DFT results

Within PET-MAD-S 1.6 (machine-learned potential), B2 ruthenium monosilicide (under uniaxial strain of -1% in the [110] direction) is found to have a strain energy per atom of 1.225 meV atom⁻¹ and a uniaxial stress (tension positive) of -3.190 GPa.
Within PBE, Ti6AlSiC4 in P-6m2 (+1% biaxial strain in the (0001) plane) is found to have a strain energy per atom of 2.879 meV atom⁻¹ and an avg. in-plane stress (+ = tension) of 3.816 GPa.
Within MACE-MPA-0 (machine-learned potential), RuIrO4 in Cmmm (-1.6% biaxial strain in the (010) plane) is found to have a strain energy per atom of 9.357 meV atom⁻¹ and an avg. in-plane stress (+ = tension) of -8.662 GPa.
MnPO₄ (manganese(III) phosphate) in Cmcm ((001)-plane biaxial strain: +2%) was studied in SevenNet-0 (machine-learned potential), where its strain energy per atom equals 4.746 meV atom⁻¹ and its avg. in-plane stress (+ = tension) equals 3.268 GPa.
Within r2SCAN, TaVP₂ in C2 (+1% (001) biaxial strain, out-of-plane dimension fixed) is found to have a strain energy per atom of 4.158 meV atom⁻¹ and an avg. in-plane stress (+ = tension) of 4.593 GPa.
Within PBE, Ge5SiN8 in Pm (+2.25% uniaxial strain along [010], other dimensions held) (remark: doubtful) is found to have a strain energy per atom of 7.383 meV atom⁻¹.
MnNbAs₂ in P3̄m1 (+2% (0001) biaxial strain, out-of-plane dimension fixed) was studied in MACE-MPA-0 (machine-learned potential), where its strain energy per atom equals 5.612 meV atom⁻¹ and its avg. in-plane stress (+ = tension) equals 2.576 GPa.
Within PET-MAD-S 1.6 (machine-learned potential), ordered CdSe₀.₅Te₀.₅ in P3m1 ((0001)-plane biaxial strain: +1.5%) is found to have a strain energy per atom of 3.079 meV atom⁻¹ and an avg. in-plane stress (+ = tension) of 1.014 GPa.
tetragonal WSi2 in I4/mmm (+2.4% uniaxial strain along [110]) was studied in PET-OMAD-S (machine-learned potential), where its strain energy per atom equals 9.524 meV atom⁻¹ and its uniaxial stress (tension positive) equals 9.320 GPa.
Within PBEsol, Sn₂SiGeO₈ in Pmmm ((001)-plane biaxial strain: +1%) is found to have a strain energy per atom of 3.503 meV atom⁻¹ and an avg. in-plane stress (+ = tension) of 5.662 GPa.
w-boron nitride in P6₃mc ((0001)-plane biaxial strain: +1.5%) was studied in PBEsol, where its strain energy per atom equals 8.533 meV atom⁻¹ and its avg. in-plane stress (+ = tension) equals 15.15 GPa.
Within MACE-MPA-0 (machine-learned potential), BiRuO₃ in R3c (under uniaxial strain of -4.5% in the [0001] direction, other dimensions fixed) is found to have a strain energy per atom of 9.681 meV atom⁻¹ and a uniaxial stress (tension positive) of -5.455 GPa.
A sheet of InGaS2 (+3% uniaxial strain in its plane, at right angles to a shortest lattice vector, other dimensions held) was studied in PBEsol, where its strain energy per atom equals 5.232 meV atom⁻¹ and its uniaxial stress as force per unit width (positive for tension) equals 1.937 N/m.
Within PBE, Zn2HfSnO6 in R3 (+1.6% biaxial strain in the (10-10) plane) is found to have a strain energy per atom of 3.959 meV atom⁻¹ and an avg. in-plane stress (+ = tension) of 3.469 GPa.
K₂TlInO₂Se₂ in Pmm2 (under +1.2% shear between [100] and [001]) was studied in PET-OMat-S (machine-learned potential), where its strain energy per atom equals 0.068 meV atom⁻¹ and its shear stress component equals 0.062 GPa.
Within MACE-MPA-0 (machine-learned potential), Sr₂ZrTiO₆ in I4/m ((001)-plane biaxial strain: +1.5%) is found to have a strain energy per atom of 4.982 meV atom⁻¹ and an avg. in-plane stress (+ = tension) of 3.916 GPa.